1. YIr4Ga6, (001) film, about 9 Å thick (on the ordered crystal's own axes), with Ge for the outermost Ga: HSE06 calculated energy gap 0.0 eV